Calculations on an H atom (neighbours In at 1.87 Å (which has 5 O), In at 1.92 Å (5 O); nearest O at 2.31 and 2.58 Å) at an O vacancy with one H 3.2 Å away (charge 0; as H on metal; the missing O was bonded to 4 In; the metals nearest to the vacant site are In at 1.9 Å, In at 2.0 Å, In at 2.4 Å, In at 3.8 Å and In at 3.8 Å) in amorphous In-Ga oxide (In:Ga = 3:1) with HSE06 on r2SCAN geometries (remark: not checked against measurements; a learned potential made the glass; it may ionize in a larger cell; this form is never the stable one in HSE06) yield a ¹H Fermi contact hyperfine coupling of 20 MHz, a principal hyperfine parameter Aii of ¹H (smallest in magnitude) of 18.7 MHz, a ¹H A-tensor principal value (middle by absolute value) of 19.1 MHz and a principal ¹H hyperfine coupling constant of greatest magnitude of 22.2 MHz. Calculations on an H atom (neighbours Ga at 1.59 Å (which has 4 O); nearest O at 2.53 and 2.57 Å) at an O vacancy with one H 2.3 Å away (charge 0; as H on metal; the missing O was bonded to 3 Ga; the metals nearest to the vacant site are Ga at 1.6 Å, Ga at 1.7 Å, Ga at 1.9 Å, Zn at 3.2 Å and Ga at 3.3 Å) in amorphous oxide of Ga and Zn in the atomic ratio 5:1 with r²SCAN (remark: not checked against measurements; a learned potential made the glass; this form is never the stable one in HSE06) yield a ¹H Fermi contact hyperfine coupling of 17.5 MHz, a principal hyperfine parameter Aii of ¹H (smallest in magnitude) of 15.4 MHz, a ¹H A-tensor principal value (middle by absolute value) of 15.4 MHz and a principal ¹H hyperfine coupling constant of greatest magnitude of 21.7 MHz.